Simulation summary

formula; system; method; remark; enthalpy of mixing from the two-dimensional end members SnGeO4 and SnGeSe4 of the same structure type [meV per atom]
Sn2Ge2Se5O3; isolated sheet; DFT (PBEsol); doubtful: the cell and its end members may not have kept one structure; 176.0